First-principles data

Al2Mo3C (P4132)
functional: LDA
average DOS within approximately ±0.4 eV of the Fermi level: 0.673 states/eV per atom

InLa4Ge (P21/m), K substitutional on La (KLa) (next to 2 Ge and 1 In), on 1 of 16 sublattice sites
functional: r2SCAN
average DOS within approximately ±0.4 eV of the Fermi level: 0.986 states/eV per atom

Al2CuNiIr2Zr2 (P-4m2)
functional: r2SCAN
average DOS within approximately ±0.4 eV of the Fermi level: 0.605 states/eV per atom

Rh5AgSe8 (F-43m), Te substitutional on Se (TeSe) (next to 4 Rh), x_Te = 12.5%
functional: HSE06
average DOS within approximately ±0.4 eV of the Fermi level: 0.367 states/eV per atom

Co2FeB4 (Immm)
functional: r2SCAN
average DOS within approximately ±0.4 eV of the Fermi level: 0.350 states/eV per atom
spin polarization ratio near the Fermi energy: 10.78 %
largest local spin magnetic moment μ_spin: 2.100 Bohr magnetons

L12 Ni3Cr
functional: PBEsol
average DOS within approximately ±0.4 eV of the Fermi level: 1.211 states/eV per atom
spin polarization ratio near the Fermi energy: 64.96 %
arithmetic mean of the Voigt and Reuss shear moduli: 117.7 GPa
VRH Young's modulus: 301.3 GPa
stiffness matrix element C11: 327.8 GPa
stiffness matrix element C12: 178.3 GPa

In3Zn3Zr2 (Pmmm), Hf substitutional on Zr (HfZr), on 1 of 8 sublattice sites
functional: r2SCAN
average DOS within approximately ±0.4 eV of the Fermi level: 0.268 states/eV per atom

TaSe3 (P21/m), Cu substitutional on Ta (CuTa) (site 2 of 2), on 1 of 8 sublattice sites
functional: HSE12s
average DOS within approximately ±0.4 eV of the Fermi level: 0.120 states/eV per atom

Ti4Zr3HfN4 (Pm), neutral interstitial Zr (Zr_{i}), 24 atoms per supercell
functional: r2SCAN
remark: doubtful: the average over energy may be far from the value at the Fermi level itself, and can even change the other way
average DOS within approximately ±0.4 eV of the Fermi level: 0.476 states/eV per atom

Ga3NbZr4 (I4/mcm)
functional: HSE06
average DOS within approximately ±0.4 eV of the Fermi level: 0.758 states/eV per atom

Pd2Pt5Nb (I4/mmm)
functional: HSE06
average DOS within approximately ±0.4 eV of the Fermi level: 0.631 states/eV per atom

ZnY4N3 (P63/mmc), neutral H in an interstitial position (H_{i}), 48 atoms per supercell
functional: HSE06
average DOS within approximately ±0.4 eV of the Fermi level: 0.298 states/eV per atom

Ir3Ca2Si (R-3m)
functional: r2SCAN+rVV10
average DOS within approximately ±0.4 eV of the Fermi level: 0.584 states/eV per atom

A15 V3Ge (Pm-3n), Cr substituting for Ge, 25% Cr
functional: LDA
average DOS within approximately ±0.4 eV of the Fermi level: 1.096 states/eV per atom

In2CoFeTi4 (P-1)
functional: HSE03
average DOS within approximately ±0.4 eV of the Fermi level: 0.632 states/eV per atom

In2AgAuNi (P3m1), neutral Ag on the Au site (AgAu), 30 atoms per supercell
functional: r2SCAN
average DOS within approximately ±0.4 eV of the Fermi level: 0.471 states/eV per atom

InCuO3 (R3m), Cl substitutional on O (ClO) (site 3 of 3), on 1 of 21 sublattice sites
functional: optB88-vdW
average DOS within approximately ±0.4 eV of the Fermi level: 0.440 states/eV per atom

Bi2ScBa3O9 (P-3m1)
functional: optB88-vdW
average DOS within approximately ±0.4 eV of the Fermi level: 0.104 states/eV per atom

Co2RuZrB (P4/mmm)
functional: r2SCAN+rVV10
average DOS within approximately ±0.4 eV of the Fermi level: 0.369 states/eV per atom
spin polarization ratio near the Fermi energy: -38.24 %
largest local spin magnetic moment μ_spin: 0.760 Bohr magnetons

V2W2S5Se3 (P3m1)
functional: rVV10
average DOS within approximately ±0.4 eV of the Fermi level: 0.247 states/eV per atom
spin polarization ratio near the Fermi energy: -36.47 %
arithmetic mean of the Voigt and Reuss shear moduli: 30.10 GPa
VRH Young's modulus: 75.65 GPa
stiffness matrix element C11: 179.5 GPa
stiffness matrix element C12: 46.55 GPa

Fe2Si3 (P-3m1), Ru substitutional on Fe (RuFe), on 1 of 18 sublattice sites
functional: HSE06
average DOS within approximately ±0.4 eV of the Fermi level: 0.411 states/eV per atom

Ga8RuU2 (P4/mmm), In substitutional on Ga (InGa) (site 2 of 3), x_In = 12.5%
functional: LDA
remark: not the ground state
average DOS within approximately ±0.4 eV of the Fermi level: 1.259 states/eV per atom
spin polarization ratio near the Fermi energy: 4.58 %
total spin moment ms of the cell: 0.270 Bohr magnetons
largest local spin magnetic moment μ_spin: 0.703 Bohr magnetons

Sc3NiGa3Si2 (P31m), neutral Ni-on-Si antisite, 27-atom cell
functional: HSE06
average DOS within approximately ±0.4 eV of the Fermi level: 0.293 states/eV per atom

NiCoTaSi3 (R3m)
functional: HISS+SOC
average DOS within approximately ±0.4 eV of the Fermi level: 0.140 states/eV per atom

Y4Au6SiGe (Fmm2)
functional: SOGGA
average DOS within approximately ±0.4 eV of the Fermi level: 0.476 states/eV per atom

NiSe (R-3m)
functional: HSE06+D3(BJ)
average DOS within approximately ±0.4 eV of the Fermi level: 0.508 states/eV per atom

SrIr2In9 (P6/mmm), neutral Ir vacancy, 36-atom cell
functional: r2SCAN+D3(BJ)-ATM+SOC
average DOS within approximately ±0.4 eV of the Fermi level: 0.314 states/eV per atom

Sn2In6AgAu7 (Pmm2), neutral Au on the In site (AuIn) (site 4 of 4), 32 atoms per supercell
functional: r2SCAN+SOC
average DOS within approximately ±0.4 eV of the Fermi level: 0.316 states/eV per atom

Ba6O5F (C2/m)
functional: r2SCAN+SOC
average DOS within approximately ±0.4 eV of the Fermi level: 0.182 states/eV per atom

MoNbS2Se2 (Pm), neutral S vacancy (VS) (site 3 of 4), 24 atoms per supercell
functional: rVV10
average DOS within approximately ±0.4 eV of the Fermi level: 0.561 states/eV per atom

Mg7Y3Ru (P63/mmc), Ir substituting for Ru, 1 in 4
functional: r2SCAN
average DOS within approximately ±0.4 eV of the Fermi level: 0.609 states/eV per atom

Ti3AlC2 (P63/mmc), Au substituting for Al, 25% Au
functional: optPBE-vdW
average DOS within approximately ±0.4 eV of the Fermi level: 0.397 states/eV per atom